Relaxed structures from a DFT study of SiH2CH3 adsorbed on Si/Ti-terminated Ti5Si3(0001)

They can include metastable forms and reference structures, such as a clean host or a free molecule. Learned potentials proposed many of the starting structures, and made any amorphous part.

A slab (CH5Si37Ti54, net moment 2.4 μB), relaxed in rev-vdW-DF2 with the first 48 atoms held:
97
Lattice="12.894 0 0 -6.447 11.1665 0 0 0 25" pbc="T T F"
Si 6.447 0.807 6
Si 2.525 1.458 6
Si 10.369 1.458 6
Ti 0 1.858 6
Ti 4.838 2.793 6
Ti 8.056 2.793 6
Si 0 4.529 6
Si 3.922 5.18 6
Si 8.972 5.18 6
Ti 6.447 5.58 6
Ti -1.609 6.515 6
Ti 1.609 6.515 6
Si 6.447 8.251 6
Si -2.525 8.902 6
Si 2.525 8.902 6
Ti 0 9.303 6
Ti -4.838 10.237 6
Ti 4.838 10.237 6
Ti 4.298 0 7.276
Ti 8.596 0 7.276
Ti -2.149 3.722 7.276
Ti 2.149 3.722 7.276
Ti -4.298 7.444 7.276
Ti 4.298 7.444 7.276
Ti 1.609 0.929 8.552
Ti 11.285 0.929 8.552
Ti 6.447 1.864 8.552
Si 3.922 2.264 8.552
Si 8.972 2.264 8.552
Si 0 2.915 8.552
Ti 4.838 4.651 8.552
Ti 8.056 4.651 8.552
Ti 0 5.586 8.552
Si -2.525 5.987 8.552
Si 2.525 5.987 8.552
Si 6.447 6.637 8.552
Ti -1.609 8.373 8.552
Ti 1.609 8.373 8.552
Ti 6.447 9.308 8.552
Si -3.922 9.709 8.552
Si 3.922 9.709 8.552
Si 0 10.36 8.552
Ti 4.298 0 9.829
Ti 8.596 0 9.829
Ti -2.149 3.722 9.829
Ti 2.149 3.722 9.829
Ti -4.298 7.444 9.829
Ti 4.298 7.444 9.829
Ti 0 9.267 11.031
Si 6.447 0.755 11.122
Si 2.549 1.472 11.083
Si 10.343 1.473 11.085
Ti 0 1.825 11.081
Ti 4.865 2.806 11.086
Ti 8.028 2.806 11.084
Si 0 4.497 11.104
Si 3.885 5.202 11.113
Si 9.008 5.201 11.112
Ti 6.447 5.548 11.084
Ti -1.579 6.532 11.052
Ti 1.579 6.532 11.051
Si 6.447 8.22 11.088
Si -2.553 8.919 11.104
Si 2.552 8.918 11.103
Ti -4.867 10.253 11.084
Ti 4.866 10.253 11.086
Ti 4.262 0.003 12.54
Ti 8.632 -0.001 12.54
Ti 2.143 3.702 12.538
Ti 10.752 3.704 12.538
Ti -4.309 7.462 12.543
Ti 4.309 7.465 12.543
Ti 1.628 0.937 13.467
Ti 11.265 0.938 13.468
Ti 6.447 1.875 13.475
Ti 4.841 4.647 13.471
Ti 8.053 4.647 13.471
Ti 0.001 5.576 13.5
Ti -1.612 8.374 13.522
Ti 1.612 8.374 13.523
Ti 6.448 9.281 13.473
Si -2.52 5.988 13.61
Si 2.521 5.988 13.607
Si 0 10.372 13.557
Si 3.954 2.282 13.692
Si 8.941 2.282 13.688
Si 0 2.863 13.681
Si 6.447 6.598 13.686
Si -3.965 9.729 13.701
Si 3.966 9.73 13.705
Si 0 7.47 15.251
H -1.277 8.322 15.575
H 1.279 8.322 15.572
H 0.009 4.977 15.808
C 0.001 5.943 16.371
H -0.903 5.914 16.996
H 0.901 5.923 17.002

A slab (CH5Si37Ti54, net moment 3.2 μB), relaxed in rev-vdW-DF2 with the first 48 atoms held:
97
Lattice="12.894 0 0 -6.447 11.1665 0 0 0 25" pbc="T T F"
Si 6.447 0.807 6
Si 2.525 1.458 6
Si 10.369 1.458 6
Ti 0 1.858 6
Ti 4.838 2.793 6
Ti 8.056 2.793 6
Si 0 4.529 6
Si 3.922 5.18 6
Si 8.972 5.18 6
Ti 6.447 5.58 6
Ti -1.609 6.515 6
Ti 1.609 6.515 6
Si 6.447 8.251 6
Si -2.525 8.902 6
Si 2.525 8.902 6
Ti 0 9.303 6
Ti -4.838 10.237 6
Ti 4.838 10.237 6
Ti 4.298 0 7.276
Ti 8.596 0 7.276
Ti -2.149 3.722 7.276
Ti 2.149 3.722 7.276
Ti -4.298 7.444 7.276
Ti 4.298 7.444 7.276
Ti 1.609 0.929 8.552
Ti 11.285 0.929 8.552
Ti 6.447 1.864 8.552
Si 3.922 2.264 8.552
Si 8.972 2.264 8.552
Si 0 2.915 8.552
Ti 4.838 4.651 8.552
Ti 8.056 4.651 8.552
Ti 0 5.586 8.552
Si -2.525 5.987 8.552
Si 2.525 5.987 8.552
Si 6.447 6.637 8.552
Ti -1.609 8.373 8.552
Ti 1.609 8.373 8.552
Ti 6.447 9.308 8.552
Si -3.922 9.709 8.552
Si 3.922 9.709 8.552
Si 0 10.36 8.552
Ti 4.298 0 9.829
Ti 8.596 0 9.829
Ti -2.149 3.722 9.829
Ti 2.149 3.722 9.829
Ti -4.298 7.444 9.829
Ti 4.298 7.444 9.829
Ti 0 1.811 11.029
Ti -4.864 10.251 11.049
Ti 4.863 10.25 11.049
Si 6.447 0.777 11.09
Si 2.553 1.474 11.109
Si 10.34 1.475 11.11
Ti 4.866 2.811 11.086
Ti 8.027 2.811 11.084
Si 0 4.469 11.128
Si 3.896 5.197 11.086
Si 8.997 5.196 11.085
Ti 6.447 5.549 11.078
Ti -1.579 6.526 11.086
Ti 1.579 6.526 11.084
Si 6.447 8.217 11.087
Si -2.558 8.923 11.111
Si 2.557 8.922 11.11
Ti 0 9.272 11.083
Ti 4.312 0.021 12.544
Ti 8.582 0.018 12.544
Ti 2.191 3.723 12.541
Ti 10.704 3.727 12.541
Ti 4.301 7.434 12.538
Ti 8.594 7.432 12.538
Ti 6.447 9.374 13.425
Ti 1.612 0.926 13.545
Ti 11.281 0.926 13.544
Ti 6.447 1.84 13.477
Si -0.001 2.936 13.542
Ti 4.832 4.668 13.468
Ti 8.061 4.666 13.467
Ti 0.001 5.6 13.476
Ti -1.608 8.371 13.471
Ti 1.606 8.371 13.471
Si -3.923 9.71 13.622
Si 3.923 9.71 13.625
Si 3.966 2.287 13.707
Si 8.93 2.286 13.703
Si -2.495 6.007 13.692
Si 2.496 6.006 13.687
Si 6.447 6.619 13.674
Si 0 10.32 13.688
Si 0 0.079 15.335
H 1.299 0.987 15.497
H 11.592 0.985 15.496
C 6.448 10.241 16.93
H -5.525 9.645 17.007
H 5.58 9.567 16.962
H 6.395 10.913 17.801

A slab (CH5Si37Ti54, net moment 3.2 μB), relaxed in rev-vdW-DF2 with the first 48 atoms held:
97
Lattice="12.894 0 0 -6.447 11.1665 0 0 0 25" pbc="T T F"
Si 6.447 0.807 6
Si 2.525 1.458 6
Si 10.369 1.458 6
Ti 0 1.858 6
Ti 4.838 2.793 6
Ti 8.056 2.793 6
Si 0 4.529 6
Si 3.922 5.18 6
Si 8.972 5.18 6
Ti 6.447 5.58 6
Ti -1.609 6.515 6
Ti 1.609 6.515 6
Si 6.447 8.251 6
Si -2.525 8.902 6
Si 2.525 8.902 6
Ti 0 9.303 6
Ti -4.838 10.237 6
Ti 4.838 10.237 6
Ti 4.298 0 7.276
Ti 8.596 0 7.276
Ti -2.149 3.722 7.276
Ti 2.149 3.722 7.276
Ti -4.298 7.444 7.276
Ti 4.298 7.444 7.276
Ti 1.609 0.929 8.552
Ti 11.285 0.929 8.552
Ti 6.447 1.864 8.552
Si 3.922 2.264 8.552
Si 8.972 2.264 8.552
Si 0 2.915 8.552
Ti 4.838 4.651 8.552
Ti 8.056 4.651 8.552
Ti 0 5.586 8.552
Si -2.525 5.987 8.552
Si 2.525 5.987 8.552
Si 6.447 6.637 8.552
Ti -1.609 8.373 8.552
Ti 1.609 8.373 8.552
Ti 6.447 9.308 8.552
Si -3.922 9.709 8.552
Si 3.922 9.709 8.552
Si 0 10.36 8.552
Ti 4.298 0 9.829
Ti 8.596 0 9.829
Ti -2.149 3.722 9.829
Ti 2.149 3.722 9.829
Ti -4.298 7.444 9.829
Ti 4.298 7.444 9.829
Ti -0.002 1.83 11.05
Ti -4.88 10.261 11.028
Ti 4.861 10.253 11.05
Si 6.449 0.777 11.085
Si 2.553 1.474 11.109
Si 10.339 1.475 11.088
Ti 4.867 2.81 11.086
Ti 8.029 2.809 11.076
Si 0.001 4.491 11.11
Si 3.895 5.195 11.091
Si 8.998 5.193 11.085
Ti 6.447 5.547 11.086
Ti -1.585 6.536 11.085
Ti 1.582 6.531 11.081
Si 6.447 8.219 11.109
Si -2.578 8.933 11.129
Si 2.558 8.92 11.11
Ti -0.006 9.271 11.085
Ti 4.322 0.035 12.541
Ti 8.586 0.006 12.538
Ti 2.172 3.723 12.544
Ti 10.735 3.728 12.538
Ti 4.309 7.424 12.544
Ti 8.577 7.406 12.541
Ti 11.34 0.897 13.425
Ti 1.607 0.933 13.545
Ti 6.458 1.852 13.467
Ti 8.072 4.648 13.467
Ti 4.816 4.664 13.478
Ti -0.001 5.59 13.471
Ti -1.598 8.367 13.476
Ti 1.605 8.372 13.471
Ti 6.443 9.308 13.544
Si -3.904 9.698 13.54
Si 0 2.913 13.625
Si 3.924 9.709 13.625
Si 3.964 2.291 13.706
Si 8.957 2.273 13.67
Si -2.493 6.003 13.691
Si 2.491 6.006 13.684
Si 6.445 6.588 13.706
Si 0.002 10.324 13.691
Si -6.378 11.126 15.335
H 1.504 0.633 15.496
H 6.651 9.546 15.495
C 12.097 0.457 16.934
H 11.984 1.549 16.987
H 4.656 11.157 16.994
H 12.688 0.128 17.803
